Simulation summary

r²SCAN+U gives Rh4FeCuLi2O9 (Cm) a stabilization energy of the most stable spin configuration found, collinear or not, relative to the trial's own configuration of 0.0 meV per magnetic atom, a frozen-geometry noncollinear (NCL) energy gain of 0.0 meV per magnetic atom, a noncollinear stabilization energy relative to the most stable collinear configuration of 0.0 meV per magnetic atom, an energy gain of noncoplanar order over the lowest coplanar or collinear state of 0.0 meV per magnetic atom, a stabilization energy of the lowest collinear or noncollinear state relative to the ferromagnet of 27 meV per magnetic atom and a magnetization allowing for noncollinear spins of 0.00 T.
r²SCAN+U gives Ba$_2$Fe$_3$NaO$_7$ (#113) a stabilization energy of the most stable spin configuration found, collinear or not, relative to the trial's own configuration of 11.6 meV per magnetic atom, a frozen-geometry noncollinear (NCL) energy gain of 12.7 meV per magnetic atom, an angle between the closest noncollinear magnetic moments of 135 deg, a noncollinear stabilization energy relative to the most stable collinear configuration of 10.6 meV per magnetic atom, an energy gain of noncoplanar order over the lowest coplanar or collinear state of 0.0 meV per magnetic atom and a stabilization energy of the lowest collinear or noncollinear state relative to the ferromagnet of 157 meV per magnetic atom.
r²SCAN+U predicts that CaMnO$_8$P$_2$ (#12) has a stabilization energy of the most stable spin configuration found, collinear or not, relative to the trial's own configuration of 0.0 meV per magnetic atom, a frozen-geometry noncollinear (NCL) energy gain of 0.0 meV per magnetic atom, a noncollinear stabilization energy relative to the most stable collinear configuration of 0.0 meV per magnetic atom, an energy gain of noncoplanar order over the lowest coplanar or collinear state of 0.0 meV per magnetic atom, a stabilization energy of the lowest collinear or noncollinear state relative to the ferromagnet of 5 meV per magnetic atom and a magnetization allowing for noncollinear spins of 0.00 T.
DFT (r2SCAN) gives Ir$_3$O$_{12}$Rb$_2$Ti (#166) a stabilization energy of the most stable spin configuration found, collinear or not, relative to the trial's own configuration of 0.0 meV per magnetic atom, a frozen-geometry noncollinear (NCL) energy gain of 0.0 meV per magnetic atom, a noncollinear stabilization energy relative to the most stable collinear configuration of 0.0 meV per magnetic atom, an energy gain of noncoplanar order over the lowest coplanar or collinear state of 0.0 meV per magnetic atom, a stabilization energy of the lowest collinear or noncollinear state relative to the ferromagnet of 10 meV per magnetic atom and a magnetization allowing for noncollinear spins of 0.00 T.
r²SCAN+U gives CsFe$_3$O$_6$Sr (#4) a stabilization energy of the most stable spin configuration found, collinear or not, relative to the trial's own configuration of 20.8 meV per magnetic atom, a frozen-geometry noncollinear (NCL) energy gain of 18.2 meV per magnetic atom, an angle between the closest noncollinear magnetic moments of 137 deg, a noncollinear stabilization energy relative to the most stable collinear configuration of 20.8 meV per magnetic atom, an energy gain of noncoplanar order over the lowest coplanar or collinear state of 0.0 meV per magnetic atom and a stabilization energy of the lowest collinear or noncollinear state relative to the ferromagnet of 290 meV per magnetic atom.
DFT (r2SCAN) gives Bi$_6$IrO$_{12}$ (#148) a stabilization energy of the most stable spin configuration found, collinear or not, relative to the trial's own configuration of 0.0 meV per magnetic atom, a frozen-geometry noncollinear (NCL) energy gain of 0.0 meV per magnetic atom, a noncollinear stabilization energy relative to the most stable collinear configuration of 0.0 meV per magnetic atom, an energy gain of noncoplanar order over the lowest coplanar or collinear state of 0.0 meV per magnetic atom, a stabilization energy of the lowest collinear or noncollinear state relative to the ferromagnet of 83 meV per magnetic atom and a magnetization allowing for noncollinear spins of 0.00 T.
r²SCAN+U gives Mg$_2$Mo$_3$Na$_3$O$_8$ (#199) a stabilization energy of the most stable spin configuration found, collinear or not, relative to the trial's own configuration of 0.0 meV per magnetic atom, a frozen-geometry noncollinear (NCL) energy gain of 11.0 meV per magnetic atom, a noncollinear stabilization energy relative to the most stable collinear configuration of 0.0 meV per magnetic atom, an energy gain of noncoplanar order over the lowest coplanar or collinear state of 0.0 meV per magnetic atom, a stabilization energy of the lowest collinear or noncollinear state relative to the ferromagnet of 115 meV per magnetic atom and a magnetization allowing for noncollinear spins of 0.00 T.
r²SCAN+U predicts that Li8Mn3Ge4O15 (Cm) has a stabilization energy of the most stable spin configuration found, collinear or not, relative to the trial's own configuration of 19.6 meV per magnetic atom, a frozen-geometry noncollinear (NCL) energy gain of 19.7 meV per magnetic atom, a noncollinear stabilization energy relative to the most stable collinear configuration of 16.1 meV per magnetic atom and a stabilization energy of the lowest collinear or noncollinear state relative to the ferromagnet of 192 meV per magnetic atom.
DFT (r2SCAN) predicts that AlIn$_2$MnO$_6$ (#187) has a stabilization energy of the most stable spin configuration found, collinear or not, relative to the trial's own configuration of 11.8 meV per magnetic atom, a frozen-geometry noncollinear (NCL) energy gain of 12.1 meV per magnetic atom, an angle between the closest noncollinear magnetic moments of 120 deg, a noncollinear stabilization energy relative to the most stable collinear configuration of 11.8 meV per magnetic atom, an energy gain of noncoplanar order over the lowest coplanar or collinear state of 0.0 meV per magnetic atom and a magnetization allowing for noncollinear spins of 0.00 T.
r²SCAN+U gives Ca$_3$FeO$_6$Rh (#167) a stabilization energy of the most stable spin configuration found, collinear or not, relative to the trial's own configuration of 0.0 meV per magnetic atom, a frozen-geometry noncollinear (NCL) energy gain of 0.0 meV per magnetic atom, a noncollinear stabilization energy relative to the most stable collinear configuration of 0.0 meV per magnetic atom, an energy gain of noncoplanar order over the lowest coplanar or collinear state of 0.0 meV per magnetic atom, a stabilization energy of the lowest collinear or noncollinear state relative to the ferromagnet of 2 meV per magnetic atom and a magnetization allowing for noncollinear spins of 0.00 T.
DFT (r2SCAN) predicts that Ba$_2$O$_7$Ru$_2$ (#46) has a stabilization energy of the most stable spin configuration found, collinear or not, relative to the trial's own configuration of 0.0 meV per magnetic atom, a frozen-geometry noncollinear (NCL) energy gain of 0.0 meV per magnetic atom, a noncollinear stabilization energy relative to the most stable collinear configuration of 0.0 meV per magnetic atom, an energy gain of noncoplanar order over the lowest coplanar or collinear state of 0.0 meV per magnetic atom, a stabilization energy of the lowest collinear or noncollinear state relative to the ferromagnet of 96 meV per magnetic atom and a magnetization allowing for noncollinear spins of 0.00 T.
r²SCAN+U predicts that Cu$_2$O$_6$OsSb (#148) has a stabilization energy of the most stable spin configuration found, collinear or not, relative to the trial's own configuration of 0.8 meV per magnetic atom, a frozen-geometry noncollinear (NCL) energy gain of 1.1 meV per magnetic atom, an angle between the closest noncollinear magnetic moments of 120 deg, a noncollinear stabilization energy relative to the most stable collinear configuration of 0.8 meV per magnetic atom, an energy gain of noncoplanar order over the lowest coplanar or collinear state of 0.0 meV per magnetic atom and a stabilization energy of the lowest collinear or noncollinear state relative to the ferromagnet of 27 meV per magnetic atom.
r²SCAN+U predicts that Ba$_2$Fe$_6$O$_{11}$ (#150) has a stabilization energy of the most stable spin configuration found, collinear or not, relative to the trial's own configuration of 14.9 meV per magnetic atom, a frozen-geometry noncollinear (NCL) energy gain of 17.9 meV per magnetic atom, an angle between the closest noncollinear magnetic moments of 120 deg, a noncollinear stabilization energy relative to the most stable collinear configuration of 14.9 meV per magnetic atom, an energy gain of noncoplanar order over the lowest coplanar or collinear state of 0.0 meV per magnetic atom and a stabilization energy of the lowest collinear or noncollinear state relative to the ferromagnet of 288 meV per magnetic atom.
r²SCAN+U+rVV10 predicts that Cu$_3$FeO$_9$Rh$_4$ (#187) has a stabilization energy of the most stable spin configuration found, collinear or not, relative to the trial's own configuration of 25.7 meV per magnetic atom, a frozen-geometry noncollinear (NCL) energy gain of 25.8 meV per magnetic atom, an angle between the closest noncollinear magnetic moments of 120 deg, a noncollinear stabilization energy relative to the most stable collinear configuration of 21.9 meV per magnetic atom, an energy gain of noncoplanar order over the lowest coplanar or collinear state of 0.0 meV per magnetic atom and a magnetization allowing for noncollinear spins of 0.00 T.
r²SCAN+U predicts that ZnMn3O4 (I-42m) has a stabilization energy of the most stable spin configuration found, collinear or not, relative to the trial's own configuration of 13.0 meV per magnetic atom, a frozen-geometry noncollinear (NCL) energy gain of 15.4 meV per magnetic atom, an angle between the closest noncollinear magnetic moments of 119 deg, a noncollinear stabilization energy relative to the most stable collinear configuration of 13.0 meV per magnetic atom, an energy gain of noncoplanar order over the lowest coplanar or collinear state of 0.0 meV per magnetic atom and a stabilization energy of the lowest collinear or noncollinear state relative to the ferromagnet of 142 meV per magnetic atom.
r²SCAN+rVV10 gives HMnO$_5$Sc$_2$ (#1) a stabilization energy of the most stable spin configuration found, collinear or not, relative to the trial's own configuration of 12.8 meV per magnetic atom, a frozen-geometry noncollinear (NCL) energy gain of 10.1 meV per magnetic atom, an angle between the closest noncollinear magnetic moments of 122 deg, a noncollinear stabilization energy relative to the most stable collinear configuration of 12.8 meV per magnetic atom, an energy gain of noncoplanar order over the lowest coplanar or collinear state of 0.0 meV per magnetic atom and a magnetization allowing for noncollinear spins of 0.00 T.
r²SCAN+U gives F$_6$FeMn (#147) a stabilization energy of the most stable spin configuration found, collinear or not, relative to the trial's own configuration of 1.7 meV per magnetic atom, a frozen-geometry noncollinear (NCL) energy gain of 2.3 meV per magnetic atom, an angle between the closest noncollinear magnetic moments of 119 deg, a noncollinear stabilization energy relative to the most stable collinear configuration of 1.7 meV per magnetic atom, an energy gain of noncoplanar order over the lowest coplanar or collinear state of 0.0 meV per magnetic atom and a stabilization energy of the lowest collinear or noncollinear state relative to the ferromagnet of 39 meV per magnetic atom.
r²SCAN+U predicts that LiMoO2 (I41/amd) has a stabilization energy of the most stable spin configuration found, collinear or not, relative to the trial's own configuration of 0.0 meV per magnetic atom, a frozen-geometry noncollinear (NCL) energy gain of 13.3 meV per magnetic atom, a noncollinear stabilization energy relative to the most stable collinear configuration of 0.0 meV per magnetic atom, an energy gain of noncoplanar order over the lowest coplanar or collinear state of 0.0 meV per magnetic atom, a stabilization energy of the lowest collinear or noncollinear state relative to the ferromagnet of 235 meV per magnetic atom and a magnetization allowing for noncollinear spins of 0.00 T.
r²SCAN+rVV10 predicts that Hg$_2$O$_7$Ru$_2$ (#227) has a stabilization energy of the most stable spin configuration found, collinear or not, relative to the trial's own configuration of 0.0 meV per magnetic atom, a frozen-geometry noncollinear (NCL) energy gain of 0.0 meV per magnetic atom, a noncollinear stabilization energy relative to the most stable collinear configuration of 0.0 meV per magnetic atom, an energy gain of noncoplanar order over the lowest coplanar or collinear state of 0.0 meV per magnetic atom, a stabilization energy of the lowest collinear or noncollinear state relative to the ferromagnet of 121 meV per magnetic atom and a magnetization allowing for noncollinear spins of 0.00 T.
r²SCAN+U predicts that Cu$_2$MgO$_4$ (#227) has a stabilization energy of the most stable spin configuration found, collinear or not, relative to the trial's own configuration of 0.0 meV per magnetic atom, a frozen-geometry noncollinear (NCL) energy gain of 0.0 meV per magnetic atom, a noncollinear stabilization energy relative to the most stable collinear configuration of 0.0 meV per magnetic atom, an energy gain of noncoplanar order over the lowest coplanar or collinear state of 0.0 meV per magnetic atom, a stabilization energy of the lowest collinear or noncollinear state relative to the ferromagnet of 0.0 meV per magnetic atom and a magnetization allowing for noncollinear spins of 0.65 T.
r²SCAN+U+rVV10 gives Br$_4$Fe$_3$O$_4$Sb$_2$ (#64) a stabilization energy of the most stable spin configuration found, collinear or not, relative to the trial's own configuration of 0.0 meV per magnetic atom, a frozen-geometry noncollinear (NCL) energy gain of 0.0 meV per magnetic atom, a noncollinear stabilization energy relative to the most stable collinear configuration of 0.0 meV per magnetic atom, an energy gain of noncoplanar order over the lowest coplanar or collinear state of 0.0 meV per magnetic atom, a stabilization energy of the lowest collinear or noncollinear state relative to the ferromagnet of 5 meV per magnetic atom and a magnetization allowing for noncollinear spins of 0.00 T.
r²SCAN+U gives LiFe3Pt2O9 (P63/mcm) a stabilization energy of the most stable spin configuration found, collinear or not, relative to the trial's own configuration of 19.1 meV per magnetic atom, a frozen-geometry noncollinear (NCL) energy gain of 21.9 meV per magnetic atom, an angle between the closest noncollinear magnetic moments of 120 deg, a noncollinear stabilization energy relative to the most stable collinear configuration of 19.1 meV per magnetic atom, an energy gain of noncoplanar order over the lowest coplanar or collinear state of 0.0 meV per magnetic atom and a stabilization energy of the lowest collinear or noncollinear state relative to the ferromagnet of 271 meV per magnetic atom.
r²SCAN+rVV10 predicts that manganous sulfide (#166) has a stabilization energy of the most stable spin configuration found, collinear or not, relative to the trial's own configuration of 0.0 meV per magnetic atom, a frozen-geometry noncollinear (NCL) energy gain of 2.3 meV per magnetic atom, a noncollinear stabilization energy relative to the most stable collinear configuration of 0.0 meV per magnetic atom, an energy gain of noncoplanar order over the lowest coplanar or collinear state of 0.0 meV per magnetic atom, a stabilization energy of the lowest collinear or noncollinear state relative to the ferromagnet of 281 meV per magnetic atom and a magnetization allowing for noncollinear spins of 0.00 T.
r²SCAN+U predicts that sodium cuprate(III) (#166) has a stabilization energy of the most stable spin configuration found, collinear or not, relative to the trial's own configuration of 0.0 meV per magnetic atom, a frozen-geometry noncollinear (NCL) energy gain of 0.0 meV per magnetic atom, a noncollinear stabilization energy relative to the most stable collinear configuration of 0.0 meV per magnetic atom, an energy gain of noncoplanar order over the lowest coplanar or collinear state of 0.0 meV per magnetic atom, a stabilization energy of the lowest collinear or noncollinear state relative to the ferromagnet of 2 meV per magnetic atom and a magnetization allowing for noncollinear spins of 0.00 T.